When CsCdGaP2 (C2/m) is calculated with PET-MAD-S 1.6 (machine-learned potential), the min. optical phonon freq. at Γ (imag. as negative) is 42.52 cm-1.

We ran SevenNet-l3i5 (machine-learned potential) on Y2CuPtGa4Al8 (I4/mmm) and found that its min. optical phonon freq. at Γ (imag. as negative) is 25.43 cm-1.

When LiHfRhPb (F-43m) is calculated with rVV10, the min. optical phonon freq. at Γ (imag. as negative) is 122.8 cm-1.

We ran PET-OMat-S (machine-learned potential) on Fe8RuNi (P3m1) and found that its min. optical phonon freq. at Γ (imag. as negative) is 54.61 cm-1.

We ran PET-MAD-S 1.6 (machine-learned potential) on MgZrPd2 (P63/mmc) and found that its min. optical phonon freq. at Γ (imag. as negative) is 69.83 cm-1.

We ran BEEF-vdW on MnPtSe4 (C2/m) (remark: doubtful: it relaxed to a cell whose proportions differ from the given one's by over 8%) and found that its min. optical phonon freq. at Γ (imag. as negative) is 67.91 cm-1.

We ran GFN1-xTB (tight binding) on SnSi5Ge6 (P3m1) and found that its min. optical phonon freq. at Γ (imag. as negative) is 30.59 cm-1.

When Cd2GeS4 (I-42m) is calculated with DFT (PBEsol), the min. optical phonon freq. at Γ (imag. as negative) is 64.79 cm-1.

When Nb2Cu3Al (P63/mmc) is calculated with MACE-MPA-0 (machine-learned potential), the min. optical phonon freq. at Γ (imag. as negative) is 76.32 cm-1.

When IrCuN4 (Cmmm) is calculated with DFT (PBEsol), the min. optical phonon freq. at Γ (imag. as negative) is -55.58 cm-1.

When CdGa4P4Se (R3m) is calculated with PET-OMAD-S (machine-learned potential), the min. optical phonon freq. at Γ (imag. as negative) is 37.01 cm-1.

We ran DFT (PBEsol) on B2Al2NP3 (P3m1) and found that its min. optical phonon freq. at Γ (imag. as negative) is 81.16 cm-1.

We ran PET-OMat-S (machine-learned potential) on Hf4Ru8SnGe3 (Pm-3m) and found that its min. optical phonon freq. at Γ (imag. as negative) is 110.8 cm-1.

When Cd2HgO3 (Imm2) is calculated with GAM, the min. optical phonon freq. at Γ (imag. as negative) is 49.61 cm-1.

We ran GAM on RbAg2TlSe2 (P-3m1) and found that its min. optical phonon freq. at Γ (imag. as negative) is 22.56 cm-1.

We ran PET-MAD-S 1.6 (machine-learned potential) on ordered Nb3Al0.5In0.5 (Pm-3) and found that its min. optical phonon freq. at Γ (imag. as negative) is 85.66 cm-1.

When ZrV3Rh12 (Im-3m) is calculated with PET-MAD-S 1.6 (machine-learned potential), the min. optical phonon freq. at Γ (imag. as negative) is 99.16 cm-1.

When C4H8N10O8 (P-1) is calculated with PET-MAD-S 1.6+D3(BJ) (machine-learned potential), the min. optical phonon freq. at Γ (imag. as negative) is 60.49 cm-1.

We ran rev-vdW-DF2 on ZnGa2GeO6 (P-3m1) and found that its min. optical phonon freq. at Γ (imag. as negative) is 39.32 cm-1.

We ran DFT (PBEsol) on orthopyroxene magnesium metagermanate ((001) biaxial strain, ε = -0.75%) and found that its min. optical phonon freq. at Γ (imag. as negative) is 55.33 cm-1.

We ran HSE06+D3(BJ) on C4H6Cl10Si4 (P-1) and found that its min. optical phonon freq. at Γ (imag. as negative) is 35.78 cm-1.

When LuCu2As2 (P-3m1) is calculated with MACE-MPA-0 (machine-learned potential), the min. optical phonon freq. at Γ (imag. as negative) is 70.49 cm-1.

When MgMn2SiO6 (R3) is calculated with MACE-MPA-0 (machine-learned potential) (remark: not the ground state), the min. optical phonon freq. at Γ (imag. as negative) is 170.4 cm-1.

We ran HSE06 hybrid DFT on Pd2Cu3In2 (C2/m) and found that its min. optical phonon freq. at Γ (imag. as negative) is 62.44 cm-1.